Simulation summary

With r2SCAN+rVV10, we obtain for amorphous Si94Sr6 oxynitride with 67% N (remark: a learned potential made the glass; this method failed its lab check; its conductivities tend to be low) an AF thermal conductivity at 600 K of 1.39 W/(m K).

Calculations on C:H glass (55 at.% C and 45 at.% H, 2.090 g/cm3) with r2SCAN+rVV10 (remark: a learned potential made the glass; the glass is under strong stress; this method failed its lab check; its conductivities tend to be low) yield an AF thermal conductivity at 600 K of 1.84 W/(m K).